Calculated properties

| compound | case | theory | remark | thermochemical threshold energy at 0 K [eV] |
|---|---|---|---|---|
| gas-phase dissociative electron attachment e⁻ + NbF4(NEtMe) → NbF4⁻ + NEtMe | - | B2GP-PLYP-D3(BJ)//ωB97X-D3(BJ) | not checked against measurements | 1.65 |
| the gas-phase ion-pair formation e⁻ + V(NMe2)4 → V(NMe2)3⁻ + NMe2⁺ (rearranged) + e⁻ | - | PBE0-D3(BJ)//ωB97X-D3(BJ) | not checked against measurements | 8.20 |
| gas-phase dissociative ionization e⁻ + Sc(OH)(OEt)2 → Sc(OH)(OEt) + OEt⁺ (rearranged) + 2 e⁻ | - | r2SCAN-D4//ωB97X-D3(BJ) | not checked against measurements | 11.12 |
| gas-phase dissociative ionization e⁻ + Mo(NCMe)2 → Mo(NCMe)⁺ (rearranged) + MeCN + 2 e⁻ | NCMe: acetonitrile | B2GP-PLYP-D3(BJ)//ωB97X-D3(BJ) | not checked against measurements | 7.46 |
| gas-phase dissociative electron attachment e⁻ + TiH(iPr)3 → Ti(iPr)3⁻ (rearranged) + H | - | B2GP-PLYP-D3(BJ)//ωB97X-D3(BJ) | not checked against measurements | 2.53 |
| gas-phase ion-pair formation e⁻ + AlMe(dmae) → AlMe⁺ + dmae⁻ + e⁻ | dmae: 2-dimethylaminoethoxo | CCSD(T)//ωB97X-D3(BJ) | not checked against measurements | 10.17 |
| gas-phase dissociative electron attachment e⁻ + MoO2H(iPr-amd) → Mo(O)H(iPr-amd) + O⁻ | iPr-amd: N,N'-diisopropylacetamidinato | PBE0-D3(BJ)//ωB97X-D3(BJ) | not checked against measurements; a ground state's spin is unsure | 4.77 |
| gas-phase dissociative ionization e⁻ + SeH(hmds) → SeH⁺ + hmds + 2 e⁻ | hmds: bis(trimethylsilyl)amido | PBE0-D3(BJ)//ωB97X-D3(BJ) | not checked against measurements | 12.29 |